DFT results

We ran MACE-MPA-0 (machine-learned potential) on ordered Mg0.2Cd0.8O (I4/m) and found that its energy of formation is -1.45 eV/atom.
When neutral V_Y (6-fold site) in Se2TeY4 (R-3m) (relative to the pure elements, supercell of 28 atoms) is calculated with MS0 (remark: doubtful: it includes the strain energy of another functional's geometry), the defect formation energy is 0.73 eV.
We ran r2SCAN-L on Sn_Ag in 2H-elemental silver (1/36 substitution) (remark: doubtful) and found that its density of states within about 0.4 eV of the Fermi level is 0.264 states/eV per atom.
We ran r2SCAN+D3(BJ)-ATM on the (11-20) surface of RbTlS (P3m1) (8.6 Å film) and found that its electron affinity is 1.57 eV.